Simulation summary

DFT-r2SCAN gives CoMnRhTi (F-43m) a plasma energy of 3.15 eV, a Fermi velocity v_F (rms) of 3.44 ×10⁵ m/s, a resistivity–mean free path product (ρλ) of 19.0 ×10⁻¹⁶ Ω m² and a degree of transport spin polarisation of 89 %. DFT-r2SCAN gives Ag4Ga5In2 (Immm) a plasma energy of 5.67 eV, a Fermi velocity v_F (rms) of 9.02 ×10⁵ m/s, a resistivity–mean free path product (ρλ) of 14.7 ×10⁻¹⁶ Ω m², a min. plasma freq. of 5.33 eV, a largest principal value of ω_p of 5.86 eV and a resistivity–mean free path product along the best axis of 14.1 ×10⁻¹⁶ Ω m². DFT-r2SCAN predicts that PS3Y4 (Pm-3m) has a plasma energy of 5.77 eV, a Fermi velocity v_F (rms) of 8.63 ×10⁵ m/s and a resistivity–mean free path product (ρλ) of 13.0 ×10⁻¹⁶ Ω m². DFT-r2SCAN gives AlNi2Sc2 (Immm) a plasma energy of 4.08 eV, a Fermi velocity v_F (rms) of 4.10 ×10⁵ m/s, a resistivity–mean free path product (ρλ) of 13.2 ×10⁻¹⁶ Ω m², a min. plasma freq. of 2.26 eV, a largest principal value of ω_p of 5.41 eV and a resistivity–mean free path product along the best axis of 8.78 ×10⁻¹⁶ Ω m². DFT-r2SCAN gives AlRhSc (Pnma) a plasma energy of 3.59 eV, a Fermi velocity v_F (rms) of 3.80 ×10⁵ m/s, a resistivity–mean free path product (ρλ) of 15.5 ×10⁻¹⁶ Ω m², a min. plasma freq. of 2.06 eV, a largest principal value of ω_p of 4.68 eV and a resistivity–mean free path product along the best axis of 9.34 ×10⁻¹⁶ Ω m². DFT-r2SCAN predicts that La2NiSi (R3m) has a plasma energy of 0.59 eV, a Fermi velocity v_F (rms) of 1.29 ×10⁵ m/s, a resistivity–mean free path product (ρλ) of 199 ×10⁻¹⁶ Ω m², a min. plasma freq. of 0.51 eV, a largest principal value of ω_p of 0.63 eV and a resistivity–mean free path product along the best axis of 180 ×10⁻¹⁶ Ω m². DFT-r2SCAN predicts that ScHf4Se8 (R-3m) has a plasma energy of 3.64 eV, a Fermi velocity v_F (rms) of 6.09 ×10⁵ m/s, a resistivity–mean free path product (ρλ) of 23.6 ×10⁻¹⁶ Ω m², a min. plasma freq. of 2.57 eV, a largest principal value of ω_p of 4.08 eV and a resistivity–mean free path product along the best axis of 18.7 ×10⁻¹⁶ Ω m². DFT-r2SCAN gives AsRh5Zr2 (Pbam) a plasma energy of 0.66 eV, a Fermi velocity v_F (rms) of 2.68 ×10⁵ m/s, a resistivity–mean free path product (ρλ) of 359 ×10⁻¹⁶ Ω m², a min. plasma freq. of 0.56 eV, a largest principal value of ω_p of 0.79 eV and a resistivity–mean free path product along the best axis of 246 ×10⁻¹⁶ Ω m². DFT-r2SCAN gives Pd2SiSm (Pnma) a plasma energy of 2.33 eV, a Fermi velocity v_F (rms) of 3.13 ×10⁵ m/s, a resistivity–mean free path product (ρλ) of 30.4 ×10⁻¹⁶ Ω m², a min. plasma freq. of 1.73 eV, a largest principal value of ω_p of 2.67 eV and a resistivity–mean free path product along the best axis of 23.5 ×10⁻¹⁶ Ω m². r2SCAN+rVV10 gives Ba2Au4SnBi3 (P-4m2) a plasma energy of 3.40 eV, a Fermi velocity v_F (rms) of 6.05 ×10⁵ m/s, a resistivity–mean free path product (ρλ) of 27.9 ×10⁻¹⁶ Ω m², a min. plasma freq. of 2.21 eV, a largest principal value of ω_p of 3.85 eV and a resistivity–mean free path product along the best axis of 22.3 ×10⁻¹⁶ Ω m². DFT-r2SCAN gives Li5ScSn6 (P2/m) a plasma energy of 5.02 eV, a Fermi velocity v_F (rms) of 8.31 ×10⁵ m/s, a resistivity–mean free path product (ρλ) of 17.3 ×10⁻¹⁶ Ω m², a min. plasma freq. of 4.35 eV, a largest principal value of ω_p of 5.68 eV and a resistivity–mean free path product along the best axis of 14.3 ×10⁻¹⁶ Ω m². DFT-r2SCAN gives TiV3 (Fm-3m) a plasma energy of 4.69 eV, a Fermi velocity v_F (rms) of 3.20 ×10⁵ m/s, a resistivity–mean free path product (ρλ) of 7.85 ×10⁻¹⁶ Ω m² and a degree of transport spin polarisation of 17 %. DFT-r2SCAN gives AsNi4P3Y2 (P-4m2) a plasma energy of 3.89 eV, a Fermi velocity v_F (rms) of 5.12 ×10⁵ m/s, a resistivity–mean free path product (ρλ) of 17.6 ×10⁻¹⁶ Ω m², a min. plasma freq. of 3.00 eV, a largest principal value of ω_p of 4.27 eV and a resistivity–mean free path product along the best axis of 14.4 ×10⁻¹⁶ Ω m². DFT-r2SCAN predicts that Ba8RhAg6 (R-3) has a plasma energy of 1.84 eV, a Fermi velocity v_F (rms) of 2.80 ×10⁵ m/s, a resistivity–mean free path product (ρλ) of 43.0 ×10⁻¹⁶ Ω m², a min. plasma freq. of 1.77 eV, a largest principal value of ω_p of 1.97 eV and a resistivity–mean free path product along the best axis of 38.4 ×10⁻¹⁶ Ω m². DFT-r2SCAN predicts that IrPZr (P2_1/m) has a plasma energy of 2.21 eV, a Fermi velocity v_F (rms) of 3.17 ×10⁵ m/s, a resistivity–mean free path product (ρλ) of 34.3 ×10⁻¹⁶ Ω m², a min. plasma freq. of 1.51 eV, a largest principal value of ω_p of 2.92 eV and a resistivity–mean free path product along the best axis of 21.1 ×10⁻¹⁶ Ω m². DFT-r2SCAN predicts that Zn4InAs3 (R-3m) has a plasma energy of 2.38 eV, a Fermi velocity v_F (rms) of 6.46 ×10⁵ m/s, a resistivity–mean free path product (ρλ) of 58.0 ×10⁻¹⁶ Ω m², a min. plasma freq. of 2.03 eV, a largest principal value of ω_p of 2.95 eV and a resistivity–mean free path product along the best axis of 40.2 ×10⁻¹⁶ Ω m².